Simulation summary

We ran HSE06 hybrid DFT on a C vacancy near the interface of SiO2 on 4H-SiC(1-100) (4H-SiC side of interface 1, depth 5.6 Å, site with 4 Si neighbors) (remark: one site in one model) and found that its net spin moment, q = 0 is 0.00 Bohr magnetons and its nearest Si–Si spacing across the vacancy for q = 0 is 2.62 Å.
When an O vacancy with added F near the interface of amorphous SiO2 on amorphous InGaZnO4 (model 2) (3.4 Å into the amorphous InGaZnO4 from interface 2) is calculated with HSE06 hybrid DFT (remark: one site in one model), the net spin moment, q = +1 is 0.00 Bohr magnetons, the nearest-neighbor distance of the F atom, to Ga, charge state +1 is 2.119 Å and the IAO-based partial atomic charge on F at total charge +1 is -0.57 e.
We ran HSE06 hybrid DFT on an N dangling bond (backed by two Si) with S in place of the N near the interface of nitrided SiO2 on Si(001) (depth in a-SiO2 = 2.0 Å, relative to interface 2) (remark: one site in one model) and found that its net spin moment, q = 0 is 0.00 Bohr magnetons, its nearest-neighbor distance of the S atom, to Si, charge state 0 is 2.099 Å and its IAO-based partial atomic charge on S at total charge 0 is -0.45 e.